{"compound": "NiRhTaO₆", "space_group": "P4₂nm", "method": "r2SCAN+U", "largest sphere-integrated spin magnetisation [Bohr magnetons]": 1.61, "energy of the most stable non-altermagnetic spin configuration with respect to the most stable altermagnetic one [meV per magnetic atom]": -42}
{"compound": "V2Pd9Cu", "space_group": "P4/mmm", "method": "r2SCAN", "largest sphere-integrated spin magnetisation [Bohr magnetons]": 1.61}